Within r²SCAN, Ca2PaIr2 (C2/c) is found to have a product of resistivity and electron mean free path along the least favourable axis of 51.8 ×10⁻¹⁶ Ω m².
Within r²SCAN, YCu (Cmcm) is found to have a DOS at the Fermi level of 0.83 per eV per atom.